PtSbS [Pca21]
functional: DFT (r2SCAN)
NN Pt–S separation: 2.42 Å
NN Sb–S separation: 2.48 Å

NbNiPd2 [Pmmn]
functional: DFT (r2SCAN)
NN Nb–Ni separation: 2.65 Å
NN Nb–Pd separation: 2.66 Å

K2Ni3S4 [Fddd]
functional: DFT (r2SCAN)
NN Ni–S separation: 2.19 Å
NN K–S separation: 3.35 Å

LaYAgIn [F4̄3m, cubic]
functional: DFT (r2SCAN)
NN La–Ag separation: 3.30 Å
NN La–In separation: 3.30 Å
NN Y–Ag separation: 3.30 Å

C₂₀H₁₆CoN₆O₁₀ [P1̄, triclinic]
functional: r2SCAN+rVV10
NN O–H separation: 0.98 Å
NN N–H separation: 1.03 Å
NN C–H separation: 1.08 Å
NN C–O separation: 1.24 Å
NN C–N separation: 1.33 Å
nearest-neighbour C–C distance: 1.38 Å

NbV₃Ru₂ [Cmmm, orthorhombic]
functional: DFT (r2SCAN)
NN V–Ru separation: 2.58 Å
NN Nb–V separation: 2.62 Å

Sr2InHfO6 [P21/c]
functional: DFT (r2SCAN)
NN Hf–O separation: 2.07 Å
NN In–O separation: 2.14 Å
NN Sr–O separation: 2.52 Å

Y₇PBr₁₂ [R3̄, rhombohedral]
functional: r2SCAN+rVV10
NN Y–P separation: 2.60 Å
NN Y–Br separation: 2.83 Å

ScZrFeNi [F4̄3m, cubic]
functional: DFT (r2SCAN)
NN Sc–Fe separation: 2.75 Å
NN Sc–Ni separation: 2.75 Å
NN Zr–Fe separation: 2.75 Å

CaMnIn₄Se₈ [R3m, rhombohedral]
functional: r2SCAN+rVV10
NN Mn–Se separation: 2.64 Å
NN In–Se separation: 2.66 Å
NN Ca–Se separation: 2.71 Å

C₁₀H₁₀N₄O [Cc, monoclinic]
functional: r2SCAN+rVV10
NN H–N separation: 1.01 Å
NN C–H separation: 1.08 Å
NN O–N separation: 1.28 Å
NN C–N separation: 1.30 Å
nearest-neighbour C–C distance: 1.39 Å

Fe₂ScSnO₆ [P1, triclinic]
functional: r2SCAN+U
NN Fe–O separation: 1.97 Å
NN Sn–O separation: 2.02 Å
NN Sc–O separation: 2.07 Å